DFT results

Compound & Symmetry & Case & Functional & Remark & Result \\
\hline
TiSi & Pnma & random distribution of silicon vacancies, starting from ferromagnetic order, with defects on 24% of silicon positions, or 12.0 out of 100 sites in the crystal & PBEsol & the lattice partly rebuilt itself on relaxing; a cell changed shape, which a film might not allow; not fully relaxed; relaxed without spin & d$_{min}$(Si–Si) 2.29 angstrom; minimum Si–Ti nearest-neighbor distance 2.39 angstrom; d$_{min}$(Ti–Ti) 2.57 angstrom \\
ligand-exchange reaction PtCl2(CO)2 + Al(N(CH3)2)3 → Pt(N(CH3)2)Cl(CO)2 + Al(N(CH3)2)2Cl in the gas phase & - & - & PW6B95-D3(BJ)//ωB97X-D3(BJ) & not checked against measurements & heat of reaction ΔH at 298 K 2.3 kJ mol⁻¹ \\
dissociation of adsorbed SiH$_{3}$Cl into adsorbed SiH$_{3}$ and adsorbed Cl on the Si-terminated (111) surface of CoSi$_{2}$ precovered with 3.4 ethylcyclopentadienyl (EtCp) per nm² & - & cell cross-section 1.49 nm^2 & harmonic transition-state theory on r²SCAN+rVV10//rev-vdW-DF2 & the same calculation in rev-vdW-DF2 missed its lab check on clean surfaces' barriers; the layer rearranges into a lower form than its reference; the surface itself rearranges; the layer has a lower arrangement that the search missed; no saddle, and the path may rise further & log₁₀(k_−1/s⁻¹), reverse step, per site with θ = 1 for each reacting adsorbate, T = 300 °C -5.6 \\
amorphous indium gallium zinc oxide with an atomic ratio of In:Ga:Zn = 10:1:1 & - & In atom (bonded to 5 O at 2.09 to 2.26 Å), defect-free quenched configuration #7 & LAK on r²SCAN geometries & such values missed their lab check, which had only other elements; a learned potential made the glass & ¹¹⁵In C_Q 197 MHz \\